{"formula": "SrMg5Sb4", "sg": "P-3m1, trigonal", "xc": "DFT-r2SCAN", "remark": "without LO-TO splitting", "maximum zone-center phonon frequency (no LO-TO splitting) [cm-1]": 257}
{"formula": "CsRbCaBr4", "sg": "I4mm, tetragonal", "xc": "DFT-PBEsol", "remark": "without LO-TO splitting", "maximum zone-center phonon frequency (no LO-TO splitting) [cm-1]": 226}
{"formula": "CaMgIn", "sg": "P4/nmm, tetragonal", "case": "at 2 GPa", "xc": "DFT-PBEsol", "remark": "without LO-TO splitting", "maximum zone-center phonon frequency (no LO-TO splitting) [cm-1]": 254}
{"formula": "B2 RuAl", "sg": "Pm-3m, cubic", "xc": "DFT-PBEsol", "remark": "without LO-TO splitting", "maximum zone-center phonon frequency (no LO-TO splitting) [cm-1]": 321}
{"formula": "V2Al", "sg": "Cmcm", "case": "at 6 GPa", "xc": "DFT-r2SCAN", "remark": "without LO-TO splitting", "maximum zone-center phonon frequency (no LO-TO splitting) [cm-1]": 413}
{"formula": "ZrPtPd2", "sg": "Cmcm, orthorhombic", "xc": "DFT-PBEsol", "remark": "without LO-TO splitting", "maximum zone-center phonon frequency (no LO-TO splitting) [cm-1]": 208}
{"formula": "CuInTe2", "sg": "R3m", "xc": "DFT-r2SCAN", "remark": "without LO-TO splitting", "maximum zone-center phonon frequency (no LO-TO splitting) [cm-1]": 192}
{"formula": "1T-NbSe2", "case": "at 2 GPa", "xc": "DFT (LDA)", "remark": "without LO-TO splitting", "maximum zone-center phonon frequency (no LO-TO splitting) [cm-1]": 318}
{"formula": "Mg2ScZn", "sg": "P4mm, tetragonal", "xc": "PET-OMat-S (machine-learned potential)", "remark": "without LO-TO splitting", "maximum zone-center phonon frequency (no LO-TO splitting) [cm-1]": 236}
{"formula": "CoNiCu", "sg": "I4mm", "xc": "DFT-PBEsol", "remark": "without LO-TO splitting", "maximum zone-center phonon frequency (no LO-TO splitting) [cm-1]": 280}
{"formula": "Na2LiTlI4", "sg": "Cmmm, orthorhombic", "case": "+0.5% biaxial strain in the (010) plane", "xc": "DFT-r2SCAN", "remark": "without LO-TO splitting", "maximum zone-center phonon frequency (no LO-TO splitting) [cm-1]": 183}
{"formula": "Rb3K3Hg3Te2Se", "sg": "Imm2, orthorhombic", "case": "at 4 GPa", "xc": "DFT-r2SCAN", "remark": "without LO-TO splitting", "maximum zone-center phonon frequency (no LO-TO splitting) [cm-1]": 148}
{"formula": "Mg3ScGaO6", "sg": "R3m, rhombohedral", "xc": "DFT-PBEsol", "remark": "without LO-TO splitting", "maximum zone-center phonon frequency (no LO-TO splitting) [cm-1]": 684}
{"formula": "K2AgIrCl6", "sg": "P-3m1, trigonal", "case": "+1% uniaxial strain along [1-100], other dimensions held", "xc": "SOGGA11", "remark": "without LO-TO splitting", "maximum zone-center phonon frequency (no LO-TO splitting) [cm-1]": 308}
{"formula": "LiYPdSn", "sg": "F-43m", "xc": "PET-OMat-S (machine-learned potential)", "remark": "without LO-TO splitting", "maximum zone-center phonon frequency (no LO-TO splitting) [cm-1]": 326}
{"formula": "Ta2WPtSe8", "sg": "P3m1, trigonal", "xc": "r2SCAN+rVV10", "remark": "without LO-TO splitting", "maximum zone-center phonon frequency (no LO-TO splitting) [cm-1]": 293}